1. NiScLaP2 (P63mc, #186): r2SCAN meta-GGA compression modulus 111 GPa
2. CuPdLaCa (Amm2, #38): r2SCAN meta-GGA compression modulus 53 GPa
3. Sr3Mg2Au4 (C2/m): r2SCAN meta-GGA compression modulus 47 GPa
4. Rh4Zn3Ga (I4/mmm): r2SCAN meta-GGA compression modulus 202 GPa
5. Ag3CoSc4 (P4/mmm, #123): r2SCAN meta-GGA compression modulus 91 GPa
6. Rh3Co2V3 (Immm, #71): r2SCAN meta-GGA compression modulus 197 GPa
7. InAg4Mg3 (R-3m, #166): r2SCAN meta-GGA compression modulus 75 GPa
8. Co2Y7Te2 (Imm2, #44): r2SCAN meta-GGA compression modulus 58 GPa